Calculated properties

## Zn4Cr, slab cut parallel to the (110) plane, ~13 Å thick ({210} of the parent cubic lattice), outermost Zn replaced by Cd
DFT-HSE06 results
computed energy band gap: 0.00 eV

## SbAs2Se6 (space group C2/c)
DFT-HSE06 results
computed energy band gap: 0.00 eV

## La3BaS4 (space group Cmmm)
DFT-PBEsol results
computed energy band gap: 0.00 eV

## Tl2HgSnTe4 (space group I-42m), (100) surface, 4.2 Å film
DFT-HSE06 results
computed energy band gap: 1.19 eV